Simulation summary

[PBEsol] (110)-oriented silicon with hydrogen surface termination outside the reaction site, band of the Ge-H stretch of GeH bonded to Ge and two Si (one mode per cell) at the reacting site after the step SiH4(g) → SiH3* + H* (at two bonded surface atoms (bare Ge and bare Ge)), slab model with a cell area of 1.3 nm² (remark: not checked against measurements; the product may have lower forms): IIR per cell (E ⊥ surface) = 9.5 km/mol
[PBEsol] α-cristobalite SiO2(101) with 4.9 single silanols per nm², band of the bend of CH bonded to two C and Hf (mixed with the C-C stretch of CH bonded to two C and Hf; the 4th highest in wavenumber of 6 such; 2 modes per cell) at the reacting site after the step O-H* + HfCp(NMe2)3 → O-Hf(C5H5)(NMe2)2* + HNMe2, 1.6 nm² cell (remark: not checked against measurements; the product may have lower forms; rough, from few k-points): in-plane infrared intensity Ix + Iy per cell = 53 km/mol